Simulation summary

ScOF (Pca2_1), temperature: 300
functional: Boltzmann equation in r2SCAN
directionally averaged lattice contribution to the thermal conductivity at 300 K (DFT, r2SCAN): 4.7 W/mK
lowest directional κ_L at 300 K (r2SCAN, phonon BTE): 3.14 W/mK
κ_ph anisotropy ratio (max/min, 300 K, r2SCAN-BTE): 1.76
r2SCAN Boltzmann-equation mean phonon linewidth relative to frequency at 300 K: 2.95 %
off-diagonal fraction κ_OD/κ_L at 300 K (BTE, r2SCAN): 14.20 %